a-SiO$_2$ (4.1 OH/nm²), C atom (in C3H6O; bonded to 3 H and C; C-C 1.51 Å) of reacted acetone (inserted into a surface Si-O bond), coverage 0.69 per nm²
functional: r2SCAN on r2SCAN+rVV10 geometries
remark: one small patch, and a learned potential made the glass; the surface is metastable, as it has a lower form; other products may be lower
net Bader charge of the carbon atom in the ground state: 0.07 e
Bader charge on C in the core-hole state, including the charge of the hole: -1.11 e
change in adsorbate Bader electron population from the ground state to the core-hole state (overestimates electron transfer): 0.17